compound; functional; ΔEf [eV per atom]; expt.
CrB-type NiPr; PET-OMat (a learned potential that was trained on PBE), at its own relaxed structure and not DFT's; -0.3; formation enthalpy -56.2 kJ/mol, or -0.291 eV/atom (CrB type)